First-principles data

Calculations on a magnesium–magnesium defect pair (Mg_Al–Mg_Al) in w-aluminum nitride (charge +1, spin 3/2, about C1 symmetry, nucleus: Al with 4 N at 1.86 to 1.91 Å, 3.74 Å from the atom with the most spin) with HSE06 (remark: the isotropic part lacks core polarization) yield a ²⁷Al Fermi contact coupling A_iso of -10.6 MHz and a ²⁷Al anisotropic hyperfine constant b (A∥ = a + 2b) of 0.63 MHz.

With r2SCAN on HSE06 geometries, we obtain for Zr on Al's site next to interstitial H in α-Al2O3 (space group R-3c) (charge -2, spin 1, about C3 symmetry, nucleus: Al with 6 O at 1.84 to 1.98 Å, 4.77 Å from the atom with the most spin, mean of 3 alike) (remark: the isotropic part lacks core polarization) a ²⁷Al Fermi contact coupling A_iso of 5.54 MHz and a ²⁷Al anisotropic hyperfine constant b (A∥ = a + 2b) of 0.29 MHz.